Computed values

We ran PET-MAD-S 1.6 (machine-learned potential) on Bi$_{2}$Mg$_{6}$N [#225] and found that its bulk modulus B is 51 GPa. We ran PBEsol on Zn2PCl [I-42d] and found that its bulk modulus B is 50 GPa. We ran PBEsol on Hf3W3C4Si2 [P3m1] and found that its bulk modulus B is 238 GPa. We ran PET-OMat-S (machine-learned potential) on Cu$_{5}$PtSc$_{6}$ [#65] and found that its bulk modulus B is 92 GPa. We ran SevenNet-0 (machine-learned potential) on Ca2PdPtO6 [P312] and found that its bulk modulus B is 93 GPa. We ran PBEsol on CuGaSTe [#9] and found that its bulk modulus B is 70 GPa. We ran PBEsol on Mo$_{2}$Ta$_{5}$ [#166] and found that its bulk modulus B is 227 GPa. We ran PBEsol on Li$_{8}$O$_{16}$Se$_{3}$Te [#3] and found that its bulk modulus B is 78 GPa. When Nb$_{2}$NiSi$_{2}$ [#71] is calculated with PET-OMat-S (machine-learned potential), the bulk modulus B is 190 GPa. We ran PBEsol on Bi$_{2}$RhY [#129] and found that its bulk modulus B is 76 GPa. When YCu2Zn [Pnma] is calculated with PBEsol, the bulk modulus B is 98 GPa. We ran PBEsol on AuAgCu2 [Pmmm] and found that its bulk modulus B is 154 GPa. We ran PBEsol on Ca3IrAl3Si2 [P-62m] and found that its bulk modulus B is 81 GPa. We ran PET-OMat-S (machine-learned potential) on Ag$_{8}$Ce$_{3}$In$_{4}$Y [#221] and found that its bulk modulus B is 64 GPa. We ran r2SCAN+D3(BJ) on H$_{3}$Nb$_{2}$Se$_{6}$Ta [#8] and found that its bulk modulus B is 54 GPa. We ran PBEsol on AuInLaZn$_{2}$ [#119] and found that its bulk modulus B is 86 GPa. When ordered Hf$_{0.75}$Zr$_{0.25}$Se$_{2}$ [#166] is calculated with r2SCAN+D3(BJ), the bulk modulus B is 34 GPa. We ran PBEsol on Pd3AuBi6Sb2 [R-3] and found that its bulk modulus B is 85 GPa. When Al$_{3}$Cu$_{2}$Ru [#123] is calculated with PET-OMat-S (machine-learned potential), the bulk modulus B is 139 GPa. We ran PET-OMat-S (machine-learned potential) on CuMn$_{2}$Sn$_{2}$ [#51] and found that its bulk modulus B is 76 GPa. When Al$_{3}$Sr$_{2}$Zn [#8] is calculated with PET-OMat-S (machine-learned potential), the bulk modulus B is 39 GPa. When ordered MgAl$_{1.5}$Ga$_{0.5}$O$_{4}$ [#166] is calculated with HSE06, the bulk modulus B is 199 GPa. When HfTiZr4Ga4 [P4/m] is calculated with PET-OMat-S (machine-learned potential), the bulk modulus B is 111 GPa. When Co$_{4}$Fe$_{5}$ [#139] is calculated with r²SCAN, the bulk modulus B is 195 GPa. We ran PBEsol on Sc4SbTe3 [I4/mmm] and found that its bulk modulus B is 70 GPa. When LaNa$_{2}$S$_{2}$SbTe$_{2}$ [#10] is calculated with HSE06, the bulk modulus B is 33 GPa. When ordered RbAu$_{3}$Sn$_{0.5}$Si$_{0.5}$ [#160] is calculated with SevenNet-0 (machine-learned potential) (remark: doubtful: the cell is unstable against strain in DFT), the bulk modulus B is 43 GPa. When CN$_{2}$Ti$_{6}$ [#136] is calculated with PBEsol, the bulk modulus B is 212 GPa. In experiments on N3Rb (I4/mcm), the bulk modulus is 24 GPa. When α-N$_{3}$Rb [#140] is calculated with PBEsol, the bulk modulus B is 20 GPa. We ran rVV10 on HfS$_{2}$Se$_{2}$Ta [#12] and found that its bulk modulus B is 40 GPa. We ran PBEsol on CaO$_{6}$PbSn$_{2}$ [#38] and found that its bulk modulus B is 84 GPa. We ran r²SCAN on ordered Sn$_{1.5}$Si$_{1.5}$N$_{4}$ [#44] and found that its bulk modulus B is 234 GPa.